Relaxed structures from a DFT study of these cases:
- Sn on In's site with added F near the interface of amorphous HfO2 on amorphous In2O3
- Sn on In's site near the interface of amorphous HfO2 on amorphous In2O3

They can include metastable forms and reference structures, such as a clean host or a free molecule. Learned potentials proposed many of the starting structures, and made any amorphous part.

A periodic cell (FHf40In51O158Sn), relaxed in r2SCAN:
251
Lattice="11 0 0 0 11 0 0 0 26.2338" pbc="T T T"
Hf 7.712 8.219 0.193
O 5.828 9.565 0.217
Hf 5.529 5.557 0.325
O 9.508 7.232 0.262
O 10.897 4.636 0.538
In 1.772 5.689 0.503
O 3.817 6.512 0.537
In 9.821 0.337 0.603
O 1.088 0.87 0.6
O 7.727 1.024 0.708
O 2.666 3.713 1.024
O 2.704 9.617 1.161
In 5.784 0.423 1.388
In 4.371 8.365 1.36
O 8.651 9.569 1.498
O 3.795 1.299 1.606
In 0.747 2.926 1.554
O 6.449 7.304 1.602
In 10.731 8.53 1.824
O 9.914 1.972 1.969
In 7.971 2.993 1.987
O 5.518 4.729 2.118
O 1.064 6.951 2.258
In 2.159 0.168 2.497
O 6.139 2.137 2.586
In 4.205 3.115 2.704
O 8.255 4.964 2.721
O 0.824 4.522 3.063
In 10.155 5.715 3.071
O 0.309 10.142 3.125
O 5.839 10.257 3.209
O 4.207 7.508 3.308
In 7.748 9.259 3.33
O 1.346 1.891 3.423
In 6.502 6.078 3.416
O 9.515 7.776 3.434
In 2.395 6.393 3.825
O 8.3 2.282 4.026
In 10.249 1.457 4.077
O 3.459 4.473 4.192
In 6.495 1.046 4.492
O 6.924 7.801 4.534
O 2.872 10.493 4.466
O 4.451 2.013 4.61
In 1.502 3.566 4.819
In 4.468 8.985 4.806
O 8.237 10.671 4.816
In 0.96 9.546 5.082
O 9.551 5.635 5.176
O 2.348 8.005 5.286
O 10.513 3.148 5.405
O 6.482 5.105 5.366
In 8.377 3.78 5.511
In 8.841 7.492 5.545
O 1.417 5.588 5.619
O 10.909 0.35 5.757
In 4.905 3.724 5.787
In 3.429 0.816 6.065
O 5.332 10.66 6.113
O 6.768 2.425 6.154
O 10.381 8.741 6.331
O 1.927 2.386 6.541
O 4.682 7.893 6.645
In 9.127 10.455 6.692
In 10.756 5.101 6.941
In 2.723 6.681 7.004
O 4.215 5.132 7.237
In 6.018 6.31 7.236
O 7.645 7.814 7.22
O 4.346 2.319 7.415
O 8.915 4.327 7.423
Sn 0.594 1.207 7.534
O 2.128 10.798 7.478
In 6.149 1.343 7.784
F 9.71 1.96 7.767
In 5.825 9.318 7.859
O 1.554 4.861 8.114
O 7.564 10.743 8.087
O 10.261 6.664 8.427
O 10.444 10.713 8.398
In 2.985 3.466 8.486
O 1.886 7.532 8.666
In 0.231 8.745 8.654
O 7.041 5.29 8.796
O 4.796 10.924 8.911
In 8.254 7.065 9.165
O 5.94 7.722 9.152
O 1.511 1.904 9.304
In 8.691 3.453 9.271
In 2.729 0.046 9.562
O 6.678 2.339 9.553
In 0.838 5.856 9.793
O 9.441 8.782 9.82
O 10.496 4.208 9.921
In 8.716 10.75 10.025
O 3.975 3.974 10.235
In 5.969 4.348 10.272
O 1.367 9.755 10.379
O 9.335 1.722 10.614
In 5.636 0.766 10.75
O 6.69 9.966 10.883
In 0.336 2.739 11.079
In 5.663 7.902 11.203
O 3.648 0.877 11.276
O 7.842 4.194 11.277
O 7.864 7.208 11.279
O 3.546 7.326 11.315
O 1.645 4.673 11.544
O 0.398 7.066 11.454
O 5.691 5.78 11.811
In 9.624 8.194 11.902
In 1.95 8.493 11.908
In 3.617 5.327 12.003
O 8.99 10.249 12.13
In 8.287 2.523 12.393
O 6.642 1.236 12.476
O 1.08 1.652 12.77
O 10.212 3.62 12.842
In 7.654 5.731 12.801
In 3.152 2.06 12.894
In 0.203 5.458 12.992
In 7.066 10.272 13.145
O 4.395 3.634 13.16
O 5.79 8.635 13.206
O 0.17 8.96 13.339
O 9.473 6.704 13.481
O 3.092 9.003 13.581
In 10.194 10.762 13.712
O 9.242 1.575 14.026
O 7.198 3.529 14.151
O 3.976 6.049 14.211
O 1.481 4.069 14.299
O 3.674 0.959 14.571
Hf 0.15 2.639 14.555
O 6.679 6.034 14.624
Hf 4.518 8.07 14.747
O 8.776 9.32 14.693
Hf 5.358 4.322 14.824
O 0.797 6.492 14.764
In 2.232 10.418 14.789
O 6.877 0.344 15.123
O 0.503 0.542 15.156
Hf 10.456 7.966 15.195
Hf 7.923 2.228 15.597
O 9.68 3.621 15.644
Hf 2.411 5.519 15.556
O 1.18 8.871 15.757
O 3.559 3.852 15.95
O 6.186 8.446 15.86
O 3.839 9.757 16.101
Hf 4.907 0.628 16.191
O 5.881 2.613 16.24
O 9.211 6.526 16.302
O 3.337 7.201 16.368
Hf 7.127 6.832 16.478
Hf 8.046 10.073 16.501
O 9.121 0.827 16.567
O 0.896 2.449 16.596
O 5.669 5.357 16.742
O 10.024 9.38 16.921
Hf 9.39 4.719 17.281
Hf 0.076 0.787 17.407
O 1.722 5.074 17.403
Hf 2.28 8.565 17.395
O 8.018 3.231 17.466
O 6.234 10.741 17.48
O 3.638 1.184 17.62
Hf 2.554 3.137 17.657
O 7.819 8.378 17.79
O 1.497 10.441 17.915
Hf 6.228 3.988 18.022
O 0.656 7.51 18.131
O 7.641 5.611 18.264
O 4.386 3.445 18.573
O 10.593 4.475 18.802
Hf 9.918 8.643 18.824
O 8.461 10.408 18.815
O 10.06 1.595 19.027
O 1.479 1.703 18.967
Hf 6.552 9.7 19.131
O 3.158 9.067 19.23
Hf 2.908 0.184 19.383
Hf 1.195 5.856 19.374
O 5.816 7.863 19.386
O 3.141 6.277 19.601
O 2.113 3.92 19.66
O 9.061 7.202 19.909
O 4.95 10.763 19.905
Hf 0.224 2.958 20.134
O 6.114 4.496 20.095
Hf 7.139 6.427 20.208
O 10.488 9.932 20.253
Hf 8.925 0.63 20.418
Hf 4.065 3.712 20.535
Hf 4.016 7.688 20.53
O 7.187 1.834 20.584
O 0.509 7.454 20.655
O 3.649 1.742 20.794
O 7.17 10.274 21.05
O 0.27 4.948 21.202
O 1.914 10.787 21.22
O 9.574 2.515 21.329
O 8.411 5.168 21.307
Hf 5.606 0.812 21.532
O 5.476 6.666 21.522
Hf 0.847 9.129 21.734
Hf 7.426 3.522 21.825
Hf 9.893 6.564 21.839
O 1.074 2.51 22.007
O 3.182 4.76 22.015
O 7.794 7.63 21.988
O 2.787 8.086 22.072
O 5.355 2.884 22.162
O 9.315 0.157 22.365
O 10.014 8.561 22.633
O 4.237 10.959 22.722
Hf 2.459 1.101 22.828
Hf 8.033 9.592 22.865
Hf 1.306 4.481 23.031
O 6.451 4.803 23.224
O 0.641 6.498 23.236
Hf 10.225 1.824 23.274
Hf 6.489 6.833 23.381
O 6.766 0.358 23.494
O 8.219 2.811 23.483
Hf 4.438 4.42 23.634
O 6.146 8.865 23.624
O 0.805 0.629 23.825
O 2.978 2.856 23.836
O 1.166 9.064 23.829
O 9.198 6.322 23.894
O 10.76 3.688 24.046
O 4.556 6.456 23.994
Hf 2.627 7.351 24.034
O 2.466 5.264 24.548
Hf 5.033 10.359 24.524
Hf 10.466 7.921 24.673
O 8.573 9.045 24.765
O 3.139 0.46 24.873
O 3.533 8.947 24.939
O 9.343 1.163 24.992
Hf 7.413 1.837 25.077
In 9.399 4.801 25.331
O 6.872 6.612 25.419
O 4.936 3.933 25.545
O 5.472 1.192 25.558
Hf 1.792 10.126 25.571
O 1.267 7.429 25.657
In 3.508 2.271 25.902
O 7.823 3.666 26.125
O 10.865 9.579 26.179

A periodic cell (FHf40In51O158Sn), relaxed in r2SCAN:
251
Lattice="11 0 0 0 11 0 0 0 26.2338" pbc="T T T"
Hf 7.71 8.112 0.222
O 5.833 9.42 0.194
O 9.537 7.088 0.252
O 10.969 4.425 0.366
Hf 5.569 5.441 0.37
In 1.798 5.508 0.405
O 7.709 0.535 0.498
In 9.794 0.12 0.598
O 1.075 0.752 0.555
O 3.836 6.352 0.616
O 2.608 3.557 1.071
O 2.747 9.499 1.154
In 4.399 8.25 1.329
In 5.808 0.265 1.369
In 0.602 2.738 1.446
O 3.828 1.163 1.586
O 6.403 7.194 1.601
O 8.698 9.217 1.685
In 10.768 8.213 1.771
O 9.71 1.763 1.921
In 7.96 3.148 2.094
O 5.602 4.582 2.168
O 1.062 6.526 2.252
In 2.16 0.074 2.467
O 6.229 1.978 2.517
In 4.211 3.005 2.622
O 8.241 5.133 2.76
O 0.393 9.911 2.841
O 10.958 3.858 3.189
O 5.796 10.111 3.238
O 1.3 1.773 3.339
O 4.317 7.459 3.355
In 10.148 5.669 3.489
In 6.451 6.099 3.478
In 7.756 9.202 3.502
In 2.501 6.403 3.768
O 10.077 7.747 3.917
In 10.138 1.621 4.004
O 3.312 4.429 4.018
O 8.242 2.49 4.128
In 6.376 1.032 4.483
O 4.341 2.009 4.519
O 2.744 10.451 4.504
O 7.318 7.594 4.636
In 1.427 3.517 4.658
In 4.355 9.054 4.784
In 0.718 9.336 4.82
O 8.123 10.78 4.798
O 2.3 7.956 5.219
O 1.109 5.543 5.279
O 10.775 0.22 5.443
O 6.184 5.154 5.44
O 9.312 5.364 5.481
In 4.599 3.742 5.747
In 7.917 3.827 5.68
O 10.594 2.845 5.803
In 9.113 7.354 5.972
In 3.369 0.805 6.075
O 6.441 2.432 6.09
O 5.224 10.763 6.069
O 2.035 2.403 6.336
O 10.552 8.843 6.529
O 4.761 8.103 6.596
In 8.91 10.344 6.683
In 2.196 6.618 6.858
Sn 0.401 1.364 7.018
O 3.862 5.286 7.059
In 10.464 4.575 7.157
O 7.823 8.505 7.211
In 5.646 6.394 7.318
O 4.225 2.503 7.506
O 8.716 3.411 7.549
O 1.901 0.034 7.639
In 5.82 9.533 7.821
In 6.059 1.629 7.929
O 1.344 4.973 8.035
O 9.84 6.457 8.034
O 7.445 0.056 8.127
O 10.183 0.177 8.18
F 0.08 2.691 8.469
O 1.606 7.664 8.534
In 0.421 9.358 8.546
In 2.904 3.703 8.584
O 7.021 5.435 8.598
O 4.739 0.104 8.951
In 8.17 7.336 9.049
O 5.952 7.851 9.06
In 8.616 3.539 9.541
O 9.594 8.966 9.646
In 2.732 0.418 9.683
In 0.617 6.137 9.666
O 6.506 2.531 9.753
O 2.086 2.364 9.987
O 3.993 4.687 10.01
In 8.684 10.909 9.967
O 10.322 4.568 10.109
In 5.978 4.616 10.253
O 1.355 10.042 10.384
O 9.344 1.868 10.688
O 6.745 10.034 10.811
In 5.645 0.804 10.87
In 0.39 3.011 11.077
O 7.922 7.396 11.149
O 3.566 7.574 11.233
In 5.651 8.124 11.152
O 7.768 4.348 11.377
O 0.438 7.27 11.395
O 1.621 4.899 11.511
O 3.724 0.695 11.565
O 5.705 6.038 11.789
In 9.69 8.363 11.781
In 1.984 8.706 11.87
In 3.598 5.553 11.958
O 9.071 10.373 12.039
O 6.772 1.229 12.517
In 8.278 2.666 12.505
In 7.64 6.013 12.749
O 0.989 1.678 12.776
In 3.117 2.142 12.925
O 10.227 3.736 12.868
In 0.19 5.598 12.94
O 4.395 3.739 13.035
O 5.846 8.744 13.195
In 7.231 10.307 13.235
In 10.512 0.078 13.329
O 0.225 9.131 13.289
O 9.487 6.89 13.39
O 3.11 9.087 13.591
O 9.282 1.626 14.051
O 7.158 3.519 14.206
O 3.961 6.124 14.155
O 1.526 4.09 14.252
O 3.652 1.081 14.637
Hf 0.146 2.732 14.608
O 6.679 6.079 14.578
O 0.771 6.547 14.733
Hf 4.538 8.144 14.722
O 8.748 9.377 14.657
Hf 5.352 4.369 14.776
In 2.26 10.484 14.843
Hf 10.442 8.11 15.121
O 6.896 0.405 15.164
O 0.515 0.6 15.157
Hf 2.403 5.57 15.518
Hf 7.939 2.251 15.645
O 9.671 3.693 15.655
O 1.197 8.9 15.74
O 6.203 8.483 15.848
O 3.58 3.912 15.91
O 3.879 9.797 16.092
Hf 4.935 0.667 16.205
O 5.894 2.638 16.293
O 9.217 6.58 16.26
O 3.352 7.237 16.332
Hf 7.144 6.869 16.451
Hf 8.07 10.108 16.485
O 9.135 0.861 16.607
O 0.886 2.512 16.612
O 5.696 5.384 16.689
O 10.033 9.391 16.891
Hf 9.394 4.787 17.293
Hf 0.098 0.804 17.385
O 1.745 5.111 17.379
Hf 2.27 8.557 17.39
O 8.048 3.27 17.495
O 6.254 10.751 17.492
O 3.662 1.212 17.635
Hf 2.572 3.168 17.642
O 7.833 8.393 17.774
O 1.52 10.449 17.884
Hf 6.233 4.016 17.99
O 7.636 5.649 18.245
O 0.661 7.522 18.152
O 4.391 3.491 18.556
O 10.612 4.478 18.791
Hf 9.898 8.634 18.799
O 8.484 10.393 18.818
O 1.501 1.704 18.944
O 10.087 1.557 19.041
Hf 6.573 9.677 19.117
O 3.174 9.05 19.206
Hf 2.927 0.173 19.36
Hf 1.215 5.848 19.373
O 5.842 7.837 19.384
O 2.13 3.916 19.643
O 3.16 6.27 19.605
O 9.079 7.179 19.901
O 4.963 10.723 19.901
Hf 0.238 2.936 20.121
O 6.14 4.461 20.09
Hf 7.148 6.392 20.222
O 10.495 9.881 20.259
Hf 8.951 0.588 20.43
Hf 4.096 3.681 20.529
Hf 4.041 7.682 20.521
O 7.21 1.779 20.599
O 0.539 7.404 20.689
O 3.677 1.709 20.773
O 7.184 10.215 21.053
O 0.287 4.906 21.193
O 1.939 10.737 21.191
O 9.591 2.47 21.337
O 8.432 5.114 21.291
Hf 5.624 0.764 21.523
O 5.487 6.635 21.526
Hf 0.855 9.092 21.737
Hf 7.457 3.465 21.835
Hf 9.904 6.511 21.833
O 1.113 2.462 21.974
O 3.212 4.703 22.019
O 7.812 7.561 21.995
O 2.808 8.048 22.07
O 5.376 2.832 22.159
O 9.313 0.096 22.379
O 10.023 8.501 22.646
O 4.261 10.903 22.714
Hf 2.474 1.035 22.803
Hf 8.042 9.523 22.872
Hf 1.318 4.412 23
O 6.466 4.741 23.23
Hf 10.243 1.752 23.276
O 0.646 6.424 23.252
Hf 6.502 6.765 23.395
O 6.79 0.275 23.513
O 8.216 2.737 23.506
Hf 4.456 4.34 23.646
O 6.149 8.793 23.611
O 0.813 0.533 23.755
O 2.995 2.773 23.838
O 1.181 8.971 23.834
O 9.192 6.231 23.883
O 10.754 3.635 23.967
O 4.57 6.383 24.005
Hf 2.641 7.278 24.01
O 2.488 5.181 24.529
Hf 5.037 10.28 24.516
Hf 10.479 7.814 24.667
O 8.564 8.931 24.784
O 3.124 0.351 24.858
O 3.549 8.848 24.936
O 9.431 1.164 25.033
Hf 7.437 1.692 25.093
In 9.377 4.673 25.293
O 6.896 6.498 25.443
O 5.456 1.112 25.555
O 4.912 3.853 25.574
Hf 1.798 10.006 25.582
O 1.297 7.338 25.678
In 3.497 2.157 25.894
O 7.817 3.529 26.196
O 10.859 9.43 26.161

A periodic cell (FHf40In51O158Sn), relaxed in r2SCAN:
251
Lattice="11 0 0 0 11 0 0 0 26.2338" pbc="T T T"
O 10.885 9.485 0.004
O 9.525 7.142 0.246
Hf 7.698 8.182 0.177
O 5.882 9.483 0.203
Hf 5.542 5.512 0.311
O 10.991 4.6 0.435
In 9.832 0.221 0.609
O 1.062 0.816 0.568
In 1.823 5.723 0.579
O 3.894 6.514 0.595
O 7.719 0.873 0.746
O 2.713 3.687 0.987
O 2.825 9.652 1.127
In 5.712 0.34 1.362
In 0.757 2.9 1.393
O 3.763 1.269 1.574
In 4.396 8.334 1.562
O 6.492 7.255 1.685
O 8.661 9.307 1.667
O 9.883 1.989 1.854
In 10.703 8.274 1.862
In 7.891 2.855 2.038
O 5.583 4.594 2.078
O 1.52 7.245 2.114
In 2.121 0.122 2.448
O 6.063 1.98 2.659
In 4.163 3.065 2.673
O 1.025 4.735 2.908
O 0.168 10.149 3.019
O 8.215 4.699 3.077
O 5.48 9.986 3.06
O 1.345 1.912 3.264
In 7.386 9.09 3.27
In 6.417 5.933 3.466
O 4.31 7.401 3.516
In 10.146 5.264 3.595
In 10.238 1.364 3.848
In 2.366 6.385 3.808
O 10.13 7.396 3.773
O 8.201 1.954 4.081
O 3.481 4.491 4.16
O 7.226 7.51 4.512
O 2.593 10.479 4.512
In 6.267 0.944 4.586
O 4.248 2.012 4.624
In 1.551 3.544 4.643
O 10.398 3.339 4.681
O 7.775 10.394 4.829
In 4.223 9.011 4.944
In 0.738 9.41 4.927
O 2.264 7.959 5.324
O 6.427 5.001 5.421
In 8.263 3.553 5.464
O 10.548 0.331 5.614
O 1.306 5.483 5.625
In 9.002 7.375 5.638
O 9.302 5.372 5.741
In 4.774 3.714 5.795
In 3.138 0.834 6.11
O 5.029 10.749 6.051
O 6.623 2.395 6.229
O 1.594 2.37 6.383
O 10.391 8.782 6.43
In 8.779 10.249 6.6
O 4.682 7.976 6.77
In 2.662 6.651 7.033
In 10.852 4.835 7.094
O 4.236 5.207 7.183
In 6.063 6.326 7.161
O 7.706 7.914 7.212
Sn 0.128 1.351 7.295
O 4.063 2.362 7.414
O 9.728 2.948 7.377
O 1.726 10.962 7.638
In 5.867 1.36 7.869
O 7.281 10.769 7.997
O 1.673 4.911 8.212
In 5.734 9.242 8.192
O 9.979 10.956 8.214
O 10.195 6.403 8.339
In 0.341 9.178 8.546
O 7.443 4.975 8.576
O 1.757 7.675 8.584
In 3.171 3.641 8.777
O 4.534 10.914 8.896
In 8.35 7.041 9.101
O 6.055 7.343 9.125
F 0.587 1.825 9.21
In 8.851 3.44 9.341
In 2.562 0.363 9.696
O 6.176 2.298 9.717
O 9.552 8.803 9.672
In 0.827 6.061 9.772
O 10.606 4.285 9.947
In 8.555 10.695 9.922
O 4.188 4.816 10.038
In 6.144 4.46 10.222
O 2.641 2.376 10.449
O 6.593 9.742 10.388
O 1.219 9.96 10.401
O 9.032 1.674 10.497
In 5.52 0.507 10.809
In 0.64 3.028 11.187
O 8.015 7.177 11.207
In 5.798 7.838 11.221
O 7.942 4.174 11.267
O 3.681 7.479 11.318
O 0.527 7.235 11.459
O 3.64 0.165 11.604
O 1.725 4.907 11.566
In 9.728 8.263 11.82
In 2.1 8.699 11.824
O 5.858 5.789 11.917
In 3.724 5.454 12.019
O 8.95 10.238 12.052
In 8.177 2.423 12.341
O 6.662 0.96 12.438
In 3.262 1.917 12.701
O 1.031 1.6 12.766
O 10.296 3.707 12.816
In 7.82 5.714 12.809
In 0.28 5.58 13.027
O 4.363 3.618 13.08
O 5.843 8.689 13.179
In 10.491 0.037 13.267
O 0.192 9.11 13.319
O 9.555 6.813 13.449
In 7.234 10.193 13.407
O 3.062 9.019 13.632
O 9.258 1.588 13.95
O 7.157 3.437 14.039
O 4.049 6.073 14.204
O 1.479 4.134 14.315
O 3.686 1.04 14.571
Hf 0.155 2.706 14.572
O 6.857 5.941 14.638
Hf 4.512 8.125 14.739
Hf 5.367 4.321 14.762
O 0.846 6.599 14.784
O 8.736 9.317 14.757
In 2.249 10.496 14.817
O 0.489 0.591 15.128
O 6.909 0.412 15.18
Hf 10.484 8.108 15.161
Hf 7.95 2.28 15.577
O 9.662 3.686 15.595
Hf 2.439 5.56 15.558
O 6.177 8.441 15.836
O 1.204 8.945 15.776
O 3.584 3.888 15.929
O 3.875 9.811 16.09
Hf 4.92 0.668 16.186
O 5.908 2.677 16.215
O 9.287 6.601 16.31
O 3.354 7.253 16.341
Hf 7.173 6.868 16.441
Hf 8.099 10.158 16.547
O 9.14 0.92 16.578
O 0.883 2.498 16.6
O 5.678 5.414 16.694
O 10.084 9.513 16.956
Hf 9.417 4.779 17.265
Hf 0.092 0.79 17.382
O 8.034 3.296 17.436
O 1.746 5.112 17.393
Hf 2.291 8.588 17.407
O 6.238 10.752 17.484
O 3.664 1.226 17.617
Hf 2.567 3.161 17.642
O 7.865 8.421 17.773
O 1.551 10.473 17.906
Hf 6.231 4.046 17.973
O 7.657 5.658 18.232
O 0.675 7.547 18.151
O 4.399 3.488 18.553
O 10.61 4.489 18.788
Hf 9.925 8.652 18.813
O 8.46 10.444 18.822
O 10.092 1.581 19.038
O 1.505 1.721 18.953
Hf 6.562 9.71 19.131
O 3.194 9.079 19.227
Hf 2.931 0.203 19.378
Hf 1.212 5.865 19.378
O 5.847 7.866 19.386
O 2.13 3.933 19.646
O 3.16 6.291 19.591
O 9.086 7.194 19.899
O 4.971 10.779 19.904
Hf 0.244 2.961 20.128
O 6.144 4.5 20.072
Hf 7.161 6.423 20.2
O 10.492 9.915 20.257
Hf 8.946 0.633 20.428
Hf 4.091 3.714 20.519
Hf 4.042 7.691 20.527
O 7.21 1.821 20.597
O 0.533 7.439 20.676
O 3.667 1.747 20.79
O 7.181 10.261 21.064
O 0.289 4.937 21.197
O 1.933 10.777 21.208
O 9.586 2.516 21.341
O 8.429 5.157 21.3
Hf 5.624 0.81 21.535
O 5.499 6.66 21.528
Hf 0.858 9.123 21.735
Hf 7.457 3.507 21.829
Hf 9.907 6.55 21.836
O 1.09 2.496 22
O 3.198 4.75 21.999
O 7.816 7.62 21.977
O 5.378 2.883 22.147
O 2.802 8.074 22.061
O 9.33 0.143 22.372
O 10.025 8.543 22.642
O 4.264 10.944 22.724
Hf 2.47 1.076 22.821
Hf 8.055 9.575 22.871
Hf 1.318 4.46 23.033
O 6.48 4.782 23.223
O 0.633 6.464 23.247
Hf 10.236 1.805 23.283
Hf 6.535 6.798 23.378
O 6.793 0.326 23.518
O 8.211 2.772 23.506
Hf 4.454 4.408 23.615
O 6.184 8.827 23.639
O 0.81 0.608 23.805
O 3.001 2.832 23.819
O 1.172 9.043 23.821
O 9.174 6.301 23.885
O 10.753 3.673 24.025
O 4.601 6.434 24.015
Hf 2.651 7.318 24.014
O 2.507 5.242 24.525
Hf 5.045 10.304 24.524
Hf 10.488 7.88 24.675
O 8.606 9.037 24.795
O 3.136 0.422 24.866
O 3.547 8.919 24.894
O 9.364 1.122 25.018
Hf 7.443 1.775 25.097
In 9.401 4.787 25.349
O 6.904 6.56 25.447
O 4.971 3.899 25.519
O 5.484 1.146 25.571
O 1.306 7.405 25.621
Hf 1.813 10.058 25.577
In 3.541 2.242 25.863
O 7.853 3.594 26.188

A periodic cell (FHf40In51O158Sn), relaxed in r2SCAN:
251
Lattice="11 0 0 0 11 0 0 0 26.2338" pbc="T T T"
O 10.896 9.451 0.056
O 9.539 7.046 0.168
Hf 7.774 8.074 0.22
Hf 5.795 5.358 0.34
O 5.837 9.402 0.3
O 0.029 4.538 0.447
O 4.041 6.289 0.446
In 1.879 5.628 0.465
In 9.82 0.222 0.611
O 1.055 0.802 0.612
O 7.731 0.869 0.729
O 2.74 3.64 0.988
O 2.746 9.696 1.139
In 4.176 8.206 1.187
In 5.741 0.3 1.406
In 0.79 2.877 1.449
O 3.796 1.237 1.62
O 6.764 6.948 1.552
O 8.755 9.342 1.634
O 9.92 1.951 1.911
O 1.684 7.22 1.944
In 10.91 8.387 1.995
In 7.965 2.886 2.106
O 5.655 4.532 2.137
In 2.152 0.128 2.56
O 6.158 1.973 2.631
In 4.236 3.036 2.693
O 1.077 4.776 2.937
O 8.29 4.748 3.044
O 4.506 7.435 3.174
O 1.417 1.968 3.329
In 7.64 9.32 3.326
O 0.312 10.149 3.279
O 5.729 10.215 3.286
In 6.511 5.993 3.434
In 10.179 5.318 3.588
In 2.568 6.369 3.618
O 10.045 7.414 3.664
In 10.352 1.375 3.937
O 8.329 2.02 4.128
O 3.577 4.497 4.142
O 7.14 7.71 4.441
In 6.426 1.006 4.581
O 4.419 2.039 4.634
O 2.827 10.581 4.583
O 10.467 3.432 4.74
In 1.597 3.648 4.709
In 4.43 9.044 4.652
O 2.535 8.009 4.915
O 8.009 10.508 4.971
O 6.543 5.095 5.39
In 1.064 9.521 5.412
In 8.909 7.639 5.54
In 8.495 3.55 5.648
O 1.565 5.655 5.567
O 10.892 0.596 5.789
In 4.925 3.769 5.77
O 9.386 5.599 5.795
In 3.347 0.952 6.134
O 6.701 2.506 6.183
O 5.282 10.823 6.207
O 10.193 9.025 6.394
O 1.916 2.636 6.495
O 4.817 8 6.51
In 9.06 10.851 6.72
In 2.946 6.909 6.825
In 0.101 5.774 6.982
In 6.158 6.336 7.116
O 4.311 5.262 7.173
O 7.672 7.826 7.234
O 1.586 8.367 7.314
O 9.191 2.232 7.386
O 1.945 0.173 7.52
Sn 0.382 1.661 7.531
O 4.288 2.457 7.468
F 0.01 3.811 7.636
In 6.05 1.374 7.797
In 5.827 9.354 7.859
O 7.471 10.773 8.155
O 1.901 5.58 8.334
In 2.94 3.748 8.41
O 10.341 0.076 8.479
O 7.398 5.118 8.602
O 10.351 6.808 8.605
In 0.175 9.05 8.609
O 4.702 10.944 8.934
O 5.93 7.628 9.086
In 8.678 3.309 9.222
In 8.271 7.151 9.156
O 1.436 2.192 9.327
In 2.62 0.278 9.515
O 6.624 2.358 9.568
O 9.445 8.905 9.814
In 0.69 5.763 9.977
In 8.615 10.815 10.05
O 4.021 4.136 10.144
O 10.292 4.264 10.082
In 6.03 4.45 10.132
O 1.453 9.719 10.25
O 9.287 1.746 10.675
In 5.531 0.795 10.76
O 6.576 9.961 10.871
In 0.266 2.755 11.145
In 5.599 7.957 11.141
O 7.885 7.255 11.222
O 3.474 7.356 11.202
O 3.541 1.004 11.27
O 7.762 4.219 11.316
O 0.406 7.093 11.517
O 1.612 4.635 11.601
O 5.684 5.865 11.698
In 3.628 5.358 11.935
In 9.623 8.24 11.899
In 1.937 8.552 11.901
O 8.907 10.259 12.145
In 8.202 2.561 12.434
O 6.593 1.219 12.459
O 1.012 1.628 12.805
In 7.61 5.801 12.752
In 3.069 2.137 12.948
O 10.163 3.633 12.895
O 4.378 3.674 13.121
In 0.154 5.457 13.067
O 5.768 8.598 13.181
In 6.996 10.268 13.151
O 0.166 9.017 13.312
O 9.441 6.747 13.472
O 3.091 9.047 13.548
In 10.14 10.778 13.72
O 9.194 1.581 14.038
O 7.141 3.474 14.185
O 3.941 6.066 14.168
O 1.456 4.037 14.315
O 3.639 0.984 14.579
Hf 0.099 2.624 14.597
O 6.661 6.007 14.591
Hf 4.486 8.072 14.733
O 8.769 9.309 14.705
Hf 5.339 4.308 14.814
O 0.768 6.486 14.795
In 2.199 10.438 14.775
O 6.846 0.321 15.126
O 0.457 0.532 15.179
Hf 10.429 7.978 15.218
Hf 2.403 5.505 15.548
Hf 7.888 2.207 15.634
O 9.634 3.613 15.664
O 1.169 8.876 15.731
O 6.161 8.43 15.829
O 3.547 3.84 15.931
O 3.814 9.752 16.074
Hf 4.883 0.609 16.198
O 5.853 2.587 16.269
O 9.192 6.519 16.29
O 3.322 7.19 16.348
Hf 7.106 6.825 16.458
Hf 8.027 10.055 16.511
O 9.095 0.81 16.582
O 0.862 2.436 16.613
O 5.652 5.347 16.717
O 10.016 9.37 16.93
Hf 9.355 4.716 17.297
Hf 0.051 0.764 17.429
O 1.714 5.052 17.387
Hf 2.258 8.552 17.378
O 7.994 3.212 17.496
O 6.215 10.723 17.49
O 3.615 1.157 17.627
Hf 2.53 3.117 17.66
O 7.802 8.364 17.759
O 1.465 10.416 17.925
Hf 6.198 3.975 18.013
O 0.64 7.483 18.085
O 7.611 5.605 18.243
O 4.364 3.42 18.563
O 10.579 4.452 18.788
Hf 9.929 8.622 18.84
O 8.457 10.378 18.828
O 10.04 1.575 19.047
O 1.465 1.682 18.972
Hf 6.549 9.682 19.144
O 3.161 9.066 19.185
O 5.812 7.846 19.34
Hf 2.898 0.164 19.391
Hf 1.184 5.832 19.35
O 3.115 6.288 19.549
O 2.104 3.9 19.646
O 9.03 7.194 19.89
O 4.945 10.722 19.934
Hf 0.21 2.938 20.143
O 6.105 4.455 20.082
Hf 7.126 6.397 20.195
O 10.482 9.923 20.262
Hf 8.92 0.598 20.446
Hf 4.071 3.656 20.536
Hf 4.007 7.683 20.48
O 7.183 1.795 20.605
O 0.473 7.447 20.593
O 3.644 1.697 20.804
O 7.177 10.243 21.076
O 0.262 4.918 21.178
O 1.903 10.764 21.224
O 8.41 5.133 21.267
O 9.558 2.495 21.354
O 5.462 6.658 21.454
Hf 5.613 0.772 21.562
Hf 0.84 9.098 21.725
Hf 7.432 3.492 21.836
Hf 9.886 6.529 21.822
O 1.067 2.475 22.005
O 3.178 4.711 21.979
O 7.79 7.596 21.989
O 2.777 8.1 22.015
O 5.357 2.844 22.161
O 9.319 0.133 22.396
O 10.017 8.523 22.623
Hf 2.451 1.062 22.841
O 4.243 10.912 22.752
Hf 8.057 9.556 22.9
Hf 1.304 4.449 23.009
O 0.705 6.491 23.146
O 6.435 4.801 23.168
Hf 10.212 1.818 23.305
Hf 6.429 6.826 23.335
O 6.776 0.336 23.54
O 8.184 2.784 23.524
Hf 4.429 4.394 23.622
O 6.157 8.855 23.626
O 2.992 2.811 23.82
O 1.172 9.072 23.819
O 0.797 0.632 23.868
O 9.287 6.26 23.852
O 4.508 6.455 23.861
O 10.744 3.688 24.019
Hf 2.617 7.32 23.968
O 2.495 5.216 24.506
Hf 5.036 10.299 24.547
Hf 10.491 7.859 24.664
O 8.624 9.016 24.796
O 3.142 0.42 24.875
O 9.347 1.171 25.042
O 3.533 8.881 24.99
Hf 7.411 1.804 25.127
O 6.896 6.577 25.32
In 9.43 4.829 25.402
O 5.046 3.812 25.47
O 5.488 1.086 25.612
O 1.291 7.336 25.568
Hf 1.766 10.116 25.581
In 3.573 2.22 25.885
O 7.791 3.695 26.228
